Computed values

| Crystal | Symmetry | System | experimental value | Functional | Remark | Magnetic moment [μB per atom] |
|---|---|---|---|---|---|---|
| Ta2CoAl4 | Cm | - | - | LDA | - | 0.04 |
| In5MnLa | P4/mmm, tetragonal | (100)-plane biaxial strain: +1%, cell clamped out of plane | - | WC | - | 0.40 |
| OsLaRa2O6 | Fm-3m, cubic | +3% equibiaxial strain in (001) | - | MS1 | - | 0.30 |
| Nb2FeCa3O9 | P-3m1, trigonal | - | - | PBEsol+SOC | - | 0.27 |
| MnRu2Li | R-3m | at 6 GPa | - | r2SCAN | - | 0.00 |
| PtCoRhTa | Pmmm, orthorhombic | -0.5% [001] uniaxial strain | - | r2SCAN | - | 0.23 |
| MnNi5Ga4 | P4/mmm | - | - | PBEsol+SOC | - | 0.42 |
| Ba2OsP2 | I4/mmm | at 4 GPa | - | rSCAN | - | 0.07 |
| LaCrCl2F4 | I4/mmm | spins alternating (110) planes | - | r2SCAN | - | 0.00 |
| Fe2RuBa3O9 | P-3m1, trigonal | - | - | HSE06 | - | 0.80 |
| L12 Ni3Pt | - | -1.5% [110] uniaxial strain | unstrained Ni3Pt (Cu3Au type, Pm-3m): saturation moment per atom 0.415 μB (0 K, ordered state) | PBEsol | - | 0.62 |
| CuF2 | Cmce | on the lattice of AuF2 | - | optB88-vdW | doubtful: the run may have ended in a false, metastable or unconverged electronic or spin state | 0.00 |
| Ni8PtFeMn2 | Cm, monoclinic | -0.8% equibiaxial strain in (100) | - | PBEsol | - | 1.19 |
| MnFe2Pt2Pd5 | P4mm | on the lattice of MnFe2Pt2Ni5 | - | r²SCAN+rVV10 | - | 1.18 |
| Os2PuGe2 | I4/mmm, tetragonal | - | - | r2SCAN | - | 1.10 |
| PdPtFe6 | P-6m2 | - | - | rev-vdW-DF2 | - | 2.12 |
| CoScF6 | R-3, rhombohedral | in the TlCoF6 lattice | - | HSE06 | - | 0.50 |
| CuCl2 | P2_1/c, monoclinic | - | - | optPBE-vdW | - | 0.33 |
| MnYCsCl6 | P-31c, trigonal | - | - | HSE06 | - | 0.56 |
| AuMg2CrN | P4/mmm, tetragonal | - | - | HSE06 | not the ground state | 0.62 |
| Co5Cu | Cmmm, orthorhombic | +2.25% equibiaxial strain in (100) | - | MVS | - | 1.56 |
| MoV2S2Se4 | P3m1, trigonal | - | - | vdW-DF-cx | - | 0.20 |
| Ta2NiCl12 | P-1, triclinic | -2.4% [100] uniaxial strain | - | HSE06 | - | 0.13 |
| CrYO3 | Pnma, orthorhombic | +0.8% [100] uniaxial strain | - | HSE06 | not the ground state | 0.60 |
| Ni3Pt2CoFe2 | Pmmm, orthorhombic | pressurized to 16 GPa | - | revTPSS | - | 1.31 |
| Zn4FeSc2Ge2 | I4/mmm, tetragonal | in the Sc2FeAl4Ge2 lattice | - | vdW-DF2 | - | 0.23 |
| Zn2SbMn3O8 | R-3m | - | - | r2SCAN | not the ground state | 1.00 |
| PtRh6Cr | P4/mmm, tetragonal | - | - | MS-PBEl | - | 0.12 |
| anti-ThCr2Si2-type BiGd2O2 | - | - | - | r2SCAN | - | 2.80 |
| Mo2Ru7Co | P3m1 | - | - | LDA | - | 0.03 |
| GaFe6Ge | P-6m2, hexagonal | - | - | N12 | - | 1.53 |
| Cu2EuBaSe2F2 | P4mm, tetragonal | +1% equibiaxial strain in (001) | - | PBEsol | - | 0.87 |